Calculated properties

Formula  Space group  Theory  Incompressibility [GPa]
Ba6CaNi2O18W3  I4/m  r2SCAN  135
AgSbS2  Pnma  r²SCAN+D4  41